DFT results

talc-1A (Mg₃Si₄O₁₀(OH)₂), for T = 300 K
functional: r²SCAN+rVV10
median relaxation time τ of the heat carriers: 5.3 ps